First-principles data

According to TASK, a C dangling bond back-bonded to three Si atoms near the interface of SiO2 on the polar faces of 4H-SiC (model 3) (interface 2 (SiO2 on the carbon face, (000-1), of 4H-SiC), 0.9 Å into the 4H-SiC) (remark: one site in one model; one charge is only metastable; the same calculation in HSE06 failed its lab check) has a trap energy E_T − E_V for the +1/0 transition, with E_V of 4H-SiC of -0.34 eV.